DFT results

WC gives the (100) surface of TlGaSe2 (I4/mcm) (4.0 Å film) an electron affinity of 4.57 eV. RS-DDH predicts that the yttrium tungsten nitride YWN3 (C2/c) has a calculated band gap of 3.38 eV. LDA predicts that intermetallic SrPtIn(10-10) surface (P-62m) (film thickness 13.1 Å) has a calculated band gap of 0.00 eV. HSE06 predicts that neutral hydrogen at an interstitial site (H_i) in intermetallic TiNi4Au (F-43m) (cell size N_atoms = 24) has a density of states within about 0.4 eV of the Fermi level of 0.444 states/eV per atom. HSE06 predicts that a gallium-on-indium substitution (Ga_In) in InAlB4N6 (P3m1) (sublattice concentration 1/4) has a calculated widest gap near the Fermi level of 1.956 eV and a calculated gap between filled and empty levels of 1.956 eV. mBEEF gives intermetallic Ca4ZnAl (P4/mmm) a density of states within about 0.4 eV of the Fermi level of 0.657 states/eV per atom. PBEsol gives intermetallic Y3Au2Zn(110) surface (P4/mmm) (film thickness 5.0 Å) a density of states within about 0.2 eV of the Fermi level of 1.151 states/eV per atom. HSE06 gives intermetallic HfZrPd12In2 (I4/mmm) a density of states within about 0.4 eV of the Fermi level of 0.197 states/eV per atom and an energy of mixing from HfPd6In and ZrPd6In in the P4/mmm structure of -0.084 meV/atom. HSE06 predicts that SrTeV2O8 (C2/m) has a median energy of the optical transitions of 6.900 eV. HLE16 predicts that a (11-20) slab of strontium magnesium phosphide SrMg5P4 (P-3m1) (film thickness 6.3 Å) has an electron affinity of 3.45 eV. SevenNet-l3i5 (machine-learned potential) predicts that a neutral Sr vacancy (site 2 of 2) in Sr2IrNi (R3m) (28-atom cell, from the pure elements) has a defect formation energy of 2.20 eV. LDA predicts that a bismuth-on-arsenic substitution (Bi_As) in Zr3Ti3SiAs2 (P31m) (sublattice concentration 1/6) has a density of states within about 0.4 eV of the Fermi level of 0.625 states/eV per atom.